DFT results

| Compound | Symmetry | System | Method | Result |
|---|---|---|---|---|
| Ba2TiSnO6 | P4/mmm | +2% uniaxial strain along [001] | GGA-PBE | average lateral strain -0.490 % |
| Sn₄Ge₂SeTe₅ | P3m1 | +3% biaxial strain in the (0001) plane, other dimensions held | GGA-PBEsol | calculated VBM–CBM gap 0.3 eV |